Computed values

At the PET-OMat-S (machine-learned potential) level, ordered MgS0.5Te0.5 (space group P-4m2, #115) shows a V/N of 28.3 Å^3/atom. According to PBE, Cd2CuGaSe4 (space group Cm, #8) has a V/N of 26.2 Å^3/atom.